Computed values

Compound & Symmetry & Case & Theory & Remark & Formation energy E$_f$ [eV] \\
\hline
Ta2W2S5Se3 & Cm & neutral Se vacancy (site 3 of 3), 24-atom cell, from the pure elements & PET-OMat-S (machine-learned potential) & doubtful: it includes the strain energy of another functional's geometry & 2.51 \\
ordered Mg$_{0.4}$Cd$_{0.2}$Zn$_{0.4}$O & Cm & neutral Cd antisite on the Zn site (Cd$_{Zn}$) (site 1 of 2), 30-atom supercell, elemental reference states & DFT-r2SCAN & - & 1.10 \\